Relaxed structures from a DFT study of these cases:
- a Ga vacancy with added 2 H near the interface of SiO2 on the polar faces of GaN
- a Ga vacancy near the interface of SiO2 on the polar faces of GaN

They can include metastable forms and reference structures, such as a clean host or a free molecule. Learned potentials proposed many of the starting structures, and made any amorphous part.

A periodic cell (Ga78H8N75O73Si33, charge +2, net moment 1 μB), relaxed in r2SCAN:
267
Lattice="11.4786 0 0 -0.4415 11.4701 0 0.483 -0.349 25.1699" pbc="T T T"
N 2.306 8.851 0.406
N 8.477 7.225 0.521
N 4.593 11.127 0.584
N 9.395 4.202 0.7
N 3.246 5.735 0.716
N 0.133 6.478 0.697
N 5.411 8.032 0.671
N 1.874 0.456 0.833
N 1.016 3.468 0.843
N 6.287 4.96 0.777
N 10.705 9.567 0.824
N 7.718 10.37 0.838
N 10.307 1.194 0.894
N 7.2 1.957 0.863
N 4.115 2.733 0.902
Ga 4.065 9.367 1.208
Ga 3.706 0.897 1.321
Ga 8.066 5.464 1.319
Ga 1.886 7.067 1.251
Ga 10.278 7.741 1.257
Ga 7.204 8.571 1.33
Ga 1.024 10.086 1.316
Ga 6.761 0.142 1.367
Ga 8.982 2.446 1.435
Ga 2.766 3.992 1.432
Ga 11.141 4.745 1.369
Ga 4.994 6.247 1.41
Ga 0.556 1.706 1.495
Ga 5.882 3.218 1.471
Ga 9.454 10.897 1.492
N 1.899 7.051 3.231
N 10.258 7.783 3.242
N 4.09 9.332 3.205
N 6.753 0.143 3.321
N 3.674 0.909 3.3
N 11.152 4.731 3.321
N 8.072 5.51 3.277
N 4.985 6.274 3.33
N 7.19 8.55 3.279
N 1.021 10.078 3.272
N 0.582 1.684 3.412
N 8.954 2.452 3.383
N 5.868 3.211 3.393
N 2.77 3.982 3.356
N 9.419 10.856 3.412
Ga 3.206 5.775 3.942
Ga 0.123 6.53 3.907
Ga 8.515 7.279 3.943
Ga 5.413 8.072 3.917
Ga 2.342 8.82 3.912
Ga 10.742 9.55 3.946
Ga 4.544 11.105 3.929
Ga 1.913 0.386 3.956
Ga 10.288 1.18 4.023
Ga 7.188 1.922 3.995
Ga 4.091 2.69 3.988
Ga 1.002 3.477 3.995
Ga 9.386 4.246 3.976
Ga 6.32 5.003 3.976
Ga 7.635 10.34 3.959
N 1.898 0.384 5.912
N 7.172 1.928 5.935
N 4.081 2.701 5.941
N 0.996 3.465 5.925
N 9.37 4.253 5.922
N 6.304 5.007 5.921
N 3.218 5.763 5.884
N 0.124 6.527 5.879
N 8.504 7.287 5.903
N 5.423 8.06 5.901
N 2.338 8.826 5.87
N 10.745 9.562 5.9
N 7.635 10.34 5.914
N 4.55 11.111 5.891
N 10.286 1.172 5.968
Ga 3.653 0.901 6.546
Ga 8.938 2.458 6.54
Ga 11.149 4.734 6.536
Ga 4.973 6.27 6.528
Ga 1.902 7.04 6.502
Ga 10.272 7.797 6.541
Ga 7.192 8.566 6.534
Ga 4.1 9.331 6.504
Ga 9.417 10.83 6.543
Ga 6.755 0.142 6.559
Ga 0.596 1.675 6.564
Ga 5.858 3.222 6.557
Ga 2.747 3.992 6.553
Ga 8.051 5.517 6.595
Ga 1.015 10.085 6.568
N 1.923 7.035 8.435
N 3.959 9.48 8.438
N 6.773 0.146 8.524
N 3.644 0.906 8.503
N 0.611 1.665 8.523
N 8.922 2.457 8.469
N 5.844 3.234 8.507
N 2.708 3.996 8.497
N 11.138 4.713 8.48
N 4.943 6.182 8.496
N 10.253 7.798 8.497
N 7.274 8.606 8.505
N 9.446 10.82 8.495
N 8.023 5.516 8.565
N 1.011 10.091 8.553
H 5.101 7.123 8.851
H 6.338 8.415 8.856
Ga 10.277 1.181 9.024
Ga 0.147 6.516 9.011
Ga 7.17 1.957 9.142
Ga 4.051 2.732 9.076
Ga 9.372 4.221 9.14
Ga 1.909 0.397 9.236
Ga 0.968 3.451 9.197
Ga 3.169 5.743 9.199
Ga 8.519 7.272 9.225
Ga 2.304 8.771 9.163
Ga 10.74 9.54 9.22
Ga 7.7 10.39 9.192
Ga 4.567 11.172 9.155
Ga 6.276 4.972 9.266
N 10.236 1.183 10.901
N 0.233 6.518 10.875
N 3.989 2.753 10.957
N 7.129 1.948 11.09
N 9.356 4.208 11.078
N 3.233 5.758 11.117
N 2.392 8.784 11.094
N 7.748 10.36 11.134
N 4.546 11.145 11.119
N 0.899 3.427 11.222
N 8.51 7.271 11.19
N 1.933 0.403 11.291
N 6.216 4.947 11.269
N 10.793 9.481 11.254
Ga 11.105 4.842 11.624
Ga 4.111 9.362 11.556
Ga 6.812 0.157 11.731
Ga 0.434 1.569 11.724
Ga 8.927 2.417 11.679
Ga 5.722 3.101 11.746
Ga 10.361 7.587 11.697
N 5.483 8.058 11.708
Ga 9.55 10.912 11.704
Ga 3.749 1.047 11.767
Ga 2.713 3.982 11.811
Ga 8.019 5.447 11.79
Ga 1.898 6.99 11.806
Ga 1.094 10.032 11.915
Ga 4.898 6.187 12.043
Ga 7.349 8.631 11.976
O 10.619 6.06 13.064
O 10.952 0.324 13.203
O 4.881 2.025 13.217
H 2.749 3.944 13.334
H 1.692 6.921 13.314
O 8.928 1.986 13.437
O 6.199 11.249 13.454
O 8.172 5.327 13.576
O 1.49 9.743 13.643
O 7.521 8.949 13.757
O 4.814 6.309 13.862
Si 9.822 0.942 14.277
Si 9.598 5.589 14.263
Si 7.092 10.36 14.455
Si 4.955 2.417 14.828
O 8.489 11.158 14.802
O 6.057 3.626 14.88
O 3.182 8.074 14.909
Si 2.386 9.484 14.944
O 10.139 4.246 14.951
O 3.541 10.637 14.952
Si 3.926 6.666 15.178
O 3.505 2.912 15.339
O 9.623 6.825 15.304
O 2.805 5.489 15.352
O 10.593 1.692 15.476
O 5.428 1.186 15.749
O 0.978 3.512 15.69
O 6.092 10.223 15.732
Si 10.891 3.218 15.945
Si 2.488 4.018 15.951
O 7.366 5.827 16.049
Si 4.726 11.067 15.981
Si 6.77 4.301 16.179
O 1.501 9.552 16.278
Si 8.508 6.933 16.462
O 4.777 6.792 16.584
O 7.895 3.279 16.715
O 8.145 8.504 16.668
O 10.454 9.849 16.841
O 5.609 4.435 17.31
O 10.345 3.366 17.478
O 2.623 4.104 17.536
Si 0.45 9.559 17.478
Si 8.979 9.636 17.492
O 4.203 10.785 17.485
O 8.065 10.958 17.684
Si 5.27 5.922 17.888
O 9.109 6.468 17.892
Si 8.818 3.193 18.056
O 0.49 8.131 18.26
O 0.866 10.741 18.521
O 6.6 6.412 18.721
O 8.585 1.804 18.83
Si 2.732 4.879 18.93
Si 4.841 -0.146 18.996
Si 7.972 0.321 18.986
O 4.062 5.81 18.951
O 9.335 9.177 19.013
O 6.376 0.333 19.124
O 8.351 4.346 19.107
Si 8.135 5.953 19.084
O 3.923 1.181 19.216
O 1.454 5.823 19.217
Si 0.97 7.32 19.577
Si 1.119 -0.146 20.021
O 2.857 3.671 19.979
O 4.005 10.113 20.032
O 1.506 1.422 20.13
Si 2.988 2.088 20.185
O 2.225 8.111 20.229
O 8.081 11.061 20.336
Si 9.366 10.089 20.357
O 8.598 6.585 20.496
O 10.638 11.074 20.485
O 11.222 7.173 20.645
Si 2.828 9.434 20.93
O 1.66 10.552 21.056
Si 9.764 7.373 21.295
O 9.411 8.945 21.487
O 3.703 2.053 21.638
O 5.481 0.081 22.287
O 3.219 9.004 22.471
Si 4.657 1.384 22.691
O 9.715 6.787 22.844
O 5.868 2.284 23.364
O 5.692 8.943 23.369
O 11.133 4.528 23.523
O 1.174 7.572 23.457
O 9.742 2.22 23.64
O 4.987 4.337 23.575
O 8.469 4.484 23.585
O 2.378 4.947 23.565
O 1.099 1.183 23.718
O 6.997 6.517 23.674
O 4.358 6.799 23.729
O 7.771 -0.25 23.803
O 8.245 8.621 23.839
Si 2.255 8.698 23.758
O 9.896 10.632 23.81
Ga 5.59 10.68 23.787
O 3.682 0.849 23.899
Ga 0.813 5.844 23.908
O 1.503 10.144 23.883
Si 9.843 3.76 24.05
Ga 6.733 4.484 24.01
Si 8.587 7.06 23.958
Ga 10.832 0.879 24.087
Si 3.81 5.312 24.105
Si 5.74 7.563 24.081
Si 2.24 0.216 24.249
Si 8.432 10.163 24.237
H 7.707 1.576 25.008
H 1.5 3.069 24.988
H 11.137 9.343 24.978
H 4.665 2.424 25.057

A periodic cell (Ga78H8N75O73Si33, charge +2, net moment 1 μB), relaxed in r2SCAN:
267
Lattice="11.4786 0 0 -0.4415 11.4701 0 0.483 -0.349 25.1699" pbc="T T T"
N 2.287 8.862 0.416
N 8.457 7.21 0.5
N 4.587 11.14 0.586
N 9.375 4.195 0.689
N 6.246 4.89 0.733
N 3.211 5.742 0.705
N 0.111 6.49 0.697
N 5.403 8.022 0.695
N 1.879 0.476 0.831
N 1 3.482 0.837
N 10.7 9.574 0.809
N 7.718 10.377 0.831
N 10.309 1.205 0.887
N 7.192 1.943 0.88
N 4.099 2.74 0.945
Ga 4.044 9.38 1.149
Ga 1.866 7.075 1.241
Ga 10.255 7.747 1.233
Ga 3.703 0.903 1.33
Ga 11.115 4.753 1.347
Ga 8.013 5.44 1.252
Ga 4.984 6.189 1.333
Ga 7.22 8.57 1.269
Ga 1.014 10.107 1.299
Ga 6.753 0.134 1.363
Ga 8.974 2.445 1.422
Ga 2.747 4.005 1.424
Ga 0.555 1.718 1.484
Ga 5.87 3.193 1.507
Ga 9.456 10.909 1.472
N 8.05 5.502 3.244
N 1.888 7.059 3.234
N 10.245 7.789 3.228
N 4.061 9.353 3.201
N 6.74 0.14 3.323
N 3.663 0.911 3.314
N 11.137 4.736 3.312
N 4.974 6.263 3.318
N 7.193 8.556 3.269
N 1.008 10.087 3.266
N 0.574 1.692 3.409
N 8.943 2.45 3.379
N 5.856 3.204 3.424
N 2.756 3.992 3.359
N 9.414 10.862 3.398
Ga 5.396 8.078 3.601
Ga 3.185 5.78 3.938
Ga 0.109 6.532 3.893
Ga 8.515 7.255 3.912
Ga 2.314 8.826 3.914
Ga 10.729 9.554 3.934
Ga 7.634 10.357 3.943
Ga 4.535 11.12 3.942
Ga 1.899 0.392 3.955
Ga 10.282 1.185 4.014
Ga 7.184 1.917 3.999
Ga 4.072 2.695 3.993
Ga 0.987 3.485 3.988
Ga 9.37 4.247 3.958
Ga 6.322 4.995 3.972
N 1.884 0.388 5.913
N 7.169 1.917 5.938
N 4.068 2.713 5.947
N 0.985 3.467 5.926
N 9.362 4.25 5.915
N 6.306 4.991 5.92
N 3.21 5.762 5.888
N 0.127 6.522 5.875
N 8.525 7.259 5.87
N 2.311 8.832 5.872
N 10.725 9.561 5.893
N 7.637 10.355 5.89
N 4.535 11.128 5.896
N 10.28 1.175 5.962
N 5.429 8.059 6.301
Ga 8.932 2.455 6.54
Ga 11.138 4.734 6.531
Ga 1.897 7.043 6.506
Ga 10.281 7.789 6.534
Ga 7.308 8.584 6.524
Ga 9.412 10.841 6.545
Ga 6.747 0.134 6.568
Ga 3.633 0.921 6.558
Ga 0.584 1.677 6.565
Ga 5.855 3.201 6.561
Ga 2.73 3.989 6.56
Ga 8.049 5.508 6.6
Ga 4.955 6.175 6.571
Ga 3.988 9.43 6.603
Ga 0.981 10.096 6.574
H 5.397 8.169 7.334
N 1.918 7.039 8.444
N 6.758 0.14 8.521
N 3.629 0.925 8.505
N 0.596 1.665 8.523
N 8.913 2.452 8.469
N 5.839 3.219 8.511
N 2.698 4.002 8.511
N 11.133 4.711 8.485
N 4.943 6.14 8.546
N 10.256 7.788 8.497
N 7.448 8.628 8.459
N 4.038 9.399 8.526
N 9.426 10.819 8.496
N 8.019 5.5 8.57
N 0.98 10.093 8.55
H 5.127 7.092 8.872
Ga 10.264 1.177 9.027
Ga 0.149 6.513 9.002
Ga 7.159 1.939 9.144
Ga 4.043 2.725 9.076
Ga 9.367 4.208 9.143
Ga 2.335 8.81 9.121
Ga 4.533 11.13 9.12
Ga 1.902 0.393 9.226
Ga 0.96 3.443 9.197
Ga 3.161 5.747 9.202
Ga 8.516 7.244 9.248
Ga 10.727 9.544 9.217
Ga 7.663 10.383 9.205
Ga 6.279 4.944 9.288
N 10.231 1.175 10.903
N 0.23 6.511 10.88
N 3.988 2.749 10.963
N 7.13 1.938 11.092
N 9.358 4.199 11.081
N 2.375 8.791 11.08
N 7.742 10.355 11.142
N 4.546 11.147 11.102
N 0.895 3.417 11.23
N 3.226 5.745 11.151
N 8.515 7.252 11.208
N 1.929 0.399 11.288
N 6.221 4.928 11.288
N 10.788 9.477 11.259
Ga 4.142 9.335 11.406
Ga 11.102 4.827 11.631
Ga 6.797 0.146 11.732
Ga 0.427 1.552 11.735
Ga 8.922 2.404 11.684
Ga 1.901 7.016 11.727
Ga 10.356 7.593 11.704
N 5.491 8.036 11.663
Ga 9.541 10.905 11.706
Ga 3.751 1.026 11.751
Ga 5.725 3.084 11.758
Ga 2.71 3.956 11.806
Ga 8.023 5.431 11.804
Ga 1.095 10.035 11.92
Ga 7.339 8.623 11.966
Ga 4.919 6.184 12.052
O 10.663 6.051 13.077
O 10.965 0.334 13.201
O 4.891 2.02 13.213
H 2.738 3.921 13.338
H 1.708 6.958 13.283
O 8.941 1.992 13.445
O 6.212 11.264 13.463
O 8.213 5.295 13.583
O 7.499 8.936 13.75
O 1.453 9.737 13.658
O 4.816 6.275 13.866
Si 9.827 0.937 14.281
Si 9.631 5.577 14.274
Si 7.096 10.354 14.452
Si 4.972 2.41 14.823
O 3.129 8.028 14.843
O 8.507 11.136 14.782
O 6.073 3.62 14.873
Si 2.381 9.471 14.938
O 3.559 10.596 14.949
O 10.182 4.245 14.969
Si 3.904 6.638 15.158
O 3.518 2.909 15.321
O 2.768 5.465 15.307
O 9.637 6.828 15.294
O 10.582 1.678 15.494
O 5.426 1.174 15.743
O 0.993 3.459 15.721
O 6.105 10.221 15.738
Si 2.494 3.996 15.949
Si 10.899 3.198 15.97
O 7.358 5.858 16.022
Si 4.732 11.055 15.985
Si 6.779 4.324 16.163
O 1.541 9.532 16.3
Si 8.515 6.949 16.446
O 4.728 6.785 16.573
O 7.912 3.315 16.706
O 8.186 8.527 16.655
O 10.502 9.867 16.848
O 5.614 4.451 17.289
O 10.348 3.359 17.497
O 2.668 4.118 17.523
Si 0.491 9.579 17.505
Si 9.024 9.652 17.488
O 4.204 10.788 17.487
O 8.115 10.977 17.677
Si 5.261 5.929 17.88
O 9.109 6.465 17.87
Si 8.812 3.209 18.063
O 0.516 8.155 18.296
O 0.913 10.78 18.527
O 6.597 6.434 18.688
O 8.56 1.821 18.829
Si 2.746 4.866 18.936
Si 4.865 -0.178 19.012
Si 8.001 0.316 18.986
O 4.07 5.808 18.959
O 9.373 9.189 19.009
O 6.408 0.272 19.122
O 8.342 4.364 19.107
Si 8.129 5.972 19.068
O 1.452 5.798 19.195
O 3.978 1.159 19.268
Si 0.986 7.296 19.588
O 2.876 3.653 19.971
O 4.022 10.056 20.012
Si 1.179 -0.148 20.052
O 2.265 8.042 20.241
O 1.622 1.395 20.269
Si 3.098 2.091 20.269
O 8.13 11.073 20.335
Si 9.417 10.103 20.355
O 8.591 6.626 20.464
O 10.681 11.098 20.478
O 11.232 7.138 20.65
Si 2.86 9.378 20.927
O 1.67 10.466 21.056
Si 9.769 7.372 21.287
O 9.466 8.954 21.482
O 3.924 2.179 21.66
O 5.404 0.064 22.297
O 3.244 8.953 22.464
Si 4.816 1.479 22.775
O 9.674 6.759 22.819
O 5.716 8.967 23.422
O 6.027 2.251 23.549
O 4.919 4.459 23.499
O 11.068 4.575 23.525
O 2.321 5.035 23.549
O 1.115 7.643 23.486
O 9.755 2.224 23.615
O 8.37 4.431 23.622
O 1.124 1.209 23.717
O 6.972 6.559 23.652
O 7.79 -0.238 23.79
O 4.283 6.899 23.788
O 8.304 8.633 23.838
Si 2.267 8.711 23.751
Ga 5.605 10.711 23.764
O 9.918 10.653 23.812
O 3.715 0.982 23.924
Ga 6.615 4.026 23.94
Ga 0.753 5.896 23.894
Si 8.533 7.046 23.921
O 1.6 10.198 23.866
Si 9.792 3.766 24.03
Ga 10.857 0.9 24.073
Si 3.768 5.377 24.072
Si 5.734 7.556 24.075
Si 2.3 0.276 24.236
Si 8.45 10.175 24.221
H 7.659 1.564 25.024
H 1.491 3.081 24.983
H 11.13 9.347 24.962
H 4.659 2.419 25.1

A periodic cell (Ga78H8N75O73Si33, charge +1, net moment 2 μB), relaxed in r2SCAN:
267
Lattice="11.4786 0 0 -0.4415 11.4701 0 0.483 -0.349 25.1699" pbc="T T T"
N 2.293 8.856 0.428
N 8.451 7.207 0.505
N 4.585 11.12 0.591
N 9.373 4.188 0.693
N 6.24 4.888 0.739
N 3.214 5.741 0.708
N 0.108 6.486 0.705
N 5.403 8.018 0.677
N 1.876 0.468 0.839
N 1 3.476 0.841
N 10.7 9.568 0.816
N 7.715 10.361 0.838
N 10.306 1.196 0.898
N 7.189 1.935 0.887
N 4.101 2.732 0.956
Ga 1.869 7.069 1.246
Ga 10.245 7.741 1.238
Ga 4.063 9.355 1.198
Ga 3.708 0.892 1.326
Ga 11.113 4.746 1.349
Ga 8.006 5.437 1.252
Ga 7.191 8.555 1.308
Ga 1.017 10.097 1.302
Ga 6.75 0.122 1.362
Ga 8.969 2.438 1.425
Ga 2.752 4.004 1.422
Ga 4.989 6.209 1.357
Ga 0.554 1.711 1.489
Ga 5.87 3.192 1.512
Ga 9.448 10.897 1.48
N 8.05 5.497 3.247
N 1.885 7.051 3.237
N 10.242 7.781 3.236
N 4.079 9.326 3.211
N 6.742 0.131 3.328
N 3.664 0.901 3.316
N 11.136 4.729 3.314
N 4.975 6.26 3.307
N 7.18 8.542 3.271
N 1.006 10.078 3.27
N 0.572 1.684 3.414
N 8.942 2.443 3.383
N 5.857 3.194 3.43
N 2.754 3.983 3.36
N 9.409 10.852 3.408
Ga 1.901 0.383 3.949
Ga 3.2 5.775 3.927
Ga 0.108 6.527 3.89
Ga 8.499 7.261 3.912
Ga 5.402 8.056 3.89
Ga 2.329 8.821 3.903
Ga 10.73 9.545 3.933
Ga 7.625 10.327 3.942
Ga 4.534 11.096 3.928
Ga 10.278 1.176 4.012
Ga 7.181 1.906 3.996
Ga 4.071 2.686 3.986
Ga 0.988 3.48 3.985
Ga 9.366 4.244 3.952
Ga 6.309 4.998 3.96
N 1.885 0.382 5.912
N 7.165 1.916 5.941
N 4.067 2.7 5.946
N 0.987 3.464 5.924
N 9.361 4.246 5.912
N 6.298 4.999 5.915
N 3.214 5.765 5.882
N 0.116 6.524 5.875
N 8.496 7.271 5.884
N 5.408 8.054 5.891
N 2.328 8.83 5.873
N 10.732 9.557 5.897
N 7.623 10.333 5.906
N 4.536 11.108 5.899
N 10.276 1.164 5.967
Ga 3.639 0.901 6.54
Ga 8.931 2.453 6.529
Ga 5.849 3.214 6.544
Ga 2.738 3.996 6.546
Ga 11.138 4.732 6.52
Ga 4.973 6.264 6.517
Ga 1.896 7.04 6.49
Ga 10.258 7.789 6.525
Ga 7.177 8.55 6.503
Ga 4.087 9.334 6.493
Ga 9.402 10.821 6.533
Ga 6.745 0.131 6.553
Ga 0.585 1.673 6.553
Ga 8.044 5.507 6.581
Ga 0.999 10.084 6.56
N 1.928 7.044 8.429
N 7.383 8.61 8.448
N 6.755 0.134 8.525
N 3.628 0.91 8.502
N 0.6 1.665 8.518
N 8.915 2.449 8.464
N 5.837 3.213 8.502
N 2.71 4.011 8.497
N 11.135 4.711 8.472
N 4.97 6.171 8.493
N 10.251 7.791 8.492
N 4.049 9.409 8.473
N 9.429 10.809 8.495
N 8.022 5.498 8.56
N 1.007 10.087 8.551
H 4.798 8.787 8.772
H 5.254 7.08 8.851
Ga 10.266 1.177 9.014
Ga 0.154 6.51 8.998
Ga 7.163 1.943 9.132
Ga 4.038 2.73 9.065
Ga 9.373 4.211 9.129
Ga 2.308 8.787 9.148
Ga 4.537 11.181 9.139
Ga 1.896 0.396 9.224
Ga 0.968 3.453 9.182
Ga 3.184 5.761 9.191
Ga 8.512 7.246 9.228
Ga 10.737 9.538 9.207
Ga 7.669 10.376 9.194
Ga 6.28 4.941 9.256
N 10.231 1.177 10.893
N 0.232 6.516 10.864
N 3.985 2.754 10.953
N 7.126 1.943 11.085
N 9.355 4.203 11.07
N 3.234 5.762 11.113
N 2.389 8.79 11.085
N 7.739 10.355 11.136
N 4.537 11.144 11.115
N 0.897 3.425 11.212
N 8.505 7.263 11.194
N 1.926 0.402 11.286
N 6.215 4.942 11.267
N 10.79 9.478 11.254
Ga 11.104 4.839 11.61
Ga 4.1 9.368 11.577
Ga 6.802 0.154 11.727
Ga 0.43 1.569 11.713
Ga 8.924 2.412 11.67
Ga 5.72 3.097 11.74
Ga 10.36 7.584 11.687
N 5.474 8.06 11.723
Ga 9.546 10.908 11.694
Ga 3.74 1.047 11.754
Ga 2.71 3.985 11.801
Ga 8.018 5.437 11.788
Ga 1.896 6.995 11.794
Ga 1.093 10.033 11.916
Ga 4.897 6.184 12.041
Ga 7.343 8.627 11.976
O 10.626 6.054 13.053
O 10.958 0.329 13.194
O 4.89 2.032 13.213
H 2.739 3.954 13.326
H 1.687 6.936 13.302
O 8.938 1.995 13.433
O 6.203 11.25 13.454
O 8.186 5.309 13.573
O 1.52 9.769 13.645
O 7.517 8.949 13.759
O 4.813 6.299 13.863
Si 9.831 0.948 14.269
Si 9.61 5.587 14.257
Si 7.1 10.366 14.457
Si 4.971 2.428 14.822
O 8.501 11.161 14.79
O 6.073 3.637 14.871
O 3.192 8.078 14.896
O 10.161 4.255 14.957
Si 2.408 9.496 14.952
O 3.569 10.643 14.966
Si 3.928 6.668 15.179
O 3.52 2.923 15.329
O 9.633 6.835 15.283
O 2.805 5.494 15.364
O 10.603 1.697 15.469
O 5.448 1.201 15.747
O 0.994 3.507 15.704
O 6.113 10.241 15.745
Si 10.905 3.22 15.95
Si 2.504 4.017 15.962
O 7.375 5.852 16.031
Si 4.746 11.085 16
Si 6.785 4.323 16.167
O 1.539 9.56 16.295
Si 8.526 6.951 16.449
O 4.781 6.802 16.582
O 7.913 3.305 16.707
O 8.194 8.528 16.664
O 10.508 9.874 16.857
O 5.624 4.45 17.295
O 10.355 3.364 17.48
O 2.657 4.085 17.543
Si 0.501 9.592 17.511
Si 9.032 9.652 17.5
O 4.222 10.817 17.5
O 8.12 10.976 17.687
Si 5.278 5.931 17.886
O 9.125 6.468 17.871
Si 8.824 3.206 18.057
O 0.531 8.166 18.299
O 0.922 10.795 18.53
O 6.614 6.428 18.7
O 8.581 1.82 18.829
Si 2.753 4.859 18.943
O 4.075 5.804 18.948
Si 4.879 -0.169 19.035
Si 8.016 0.317 18.999
O 9.384 9.191 19.018
O 6.424 0.279 19.141
O 8.361 4.363 19.102
Si 8.149 5.972 19.073
O 1.463 5.802 19.19
O 3.995 1.168 19.294
Si 1.001 7.3 19.592
O 2.89 3.661 19.994
O 4.033 10.05 20.01
Si 1.198 -0.14 20.062
O 2.281 8.043 20.238
O 1.642 1.4 20.287
Si 3.119 2.1 20.304
O 8.15 11.076 20.344
Si 9.436 10.103 20.367
O 8.613 6.626 20.464
O 10.697 11.103 20.481
O 11.246 7.137 20.652
Si 2.876 9.376 20.939
O 1.683 10.462 21.056
Si 9.786 7.368 21.302
O 9.492 8.952 21.486
O 3.949 2.192 21.685
O 5.356 0.04 22.315
O 3.249 8.937 22.467
Si 4.834 1.47 22.804
O 9.676 6.752 22.826
O 5.735 8.953 23.392
O 4.918 4.465 23.497
O 11.065 4.575 23.532
O 1.12 7.642 23.496
O 6.046 2.232 23.579
O 9.765 2.22 23.613
O 8.363 4.418 23.627
O 2.323 5.036 23.552
O 6.974 6.556 23.645
O 1.119 1.192 23.72
O 7.787 -0.25 23.799
O 4.274 6.907 23.79
O 8.318 8.629 23.827
Si 2.283 8.7 23.767
O 9.914 10.647 23.821
Ga 5.601 10.693 23.757
O 3.705 1.01 23.95
Ga 0.756 5.893 23.907
Si 8.53 7.043 23.93
O 1.624 10.194 23.869
Si 9.789 3.762 24.035
Ga 6.603 4.002 23.952
Ga 10.853 0.891 24.087
Si 3.773 5.379 24.076
Si 5.735 7.553 24.071
Si 2.305 0.274 24.245
Si 8.445 10.165 24.233
H 7.644 1.559 25.03
H 1.491 3.073 24.987
H 11.126 9.341 24.969
H 4.669 2.413 25.111
